DFT results

| Formula | Symmetry | System | Method | Remark | Result | experiment |
|---|---|---|---|---|---|---|
| In6WO12 | R-3, no. 148 | +0.75% (11-20) biaxial strain | CAM-B3LYP | - | calculated band gap 6.72 eV | - |
| Cu2CdSiSe4 | I-42m, no. 121 | - | optB86b-vdW+U | - | volume 22.7 Å³/atom | - |
| Ag2MnSiS4 | I-42m, no. 121 | moments aligned in the same direction | B3LYP | - | largest spin moment on one atom 4.202 μB | - |
| Rh2CoPtAl4 | R-3m, no. 166 | +1% (0001) biaxial strain | r²SCAN | - | density of states within about 0.2 eV of the Fermi level 0.218 states/eV per atom; spin polarisation near the Fermi level 34.38 %; largest spin moment on one atom 1.359 μB | - |
| MgSc2SnO | P4/mmm | - | vdW-DF-C09 | - | density of states within about 0.2 eV of the Fermi level 0.636 states/eV per atom | - |
| TaAl5 | R32, no. 155 | - | MACE-MPA-0 (machine-learned potential) | - | formation energy -0.20 eV/atom | - |
| tungsten disulfide (WS2) | - | nanosheet | HSE | - | ionization potential 6.26 eV | - |
| ScHfNi4Al2 | P-6m2 | - | HSE | - | bulk modulus 143 GPa | - |
| tetragonal scheelite bismuth vanadate | - | -1% axial strain in the [001] direction | PET-OMAD-S (machine-learned potential) | - | energy relative to the unstrained cell 0.502 meV/atom; uniaxial stress, positive in tension -1.265 GPa | - |
| lanthanum antimonide (LaSb) | P63/mmc, no. 194 | - | r²SCAN | - | formation energy -1.38 eV/atom | LaSb (NaCl type, Fm-3m): formation enthalpy = -70.8 kcal/mol |
| NaAuH2S2 | Pm, no. 6 | - | GGA-PBEsol | - | volume 16.7 Å³/atom | - |
| NbPd6Cu | Amm2, no. 38 | (010)-plane biaxial strain: +3%, cell clamped out of plane | r²SCAN | doubtful | energy relative to the unstrained cell 32.36 meV/atom | - |
| Fe8Co4GaGe3 | P-43m, no. 215 | - | HSE | - | calculated band gap 0.00 eV | - |
| BaBiPO6 | P312, no. 149 | - | GGA-PBEsol | - | volume 14.5 Å³/atom | - |
| RbAlSe2O8 | P-3m1, no. 164 | at p = 4 GPa | HSE06+BSE | - | binding energy of the lowest direct exciton 1.544 eV; refractive index at 589 nm with excitons 1.728 | - |
| C14H6Br2O2 | P-1, no. 2 | at p = 8 GPa | rVV10 | - | lattice constant a 6.331 Å; lattice constant b 7.654 Å; lattice constant c 10.63 Å; density 2.763 g/cm³; mean distance to the nearest neighbour 1.253 Å; shortest distance from C to its first shell of neighbours 1.080 Å | - |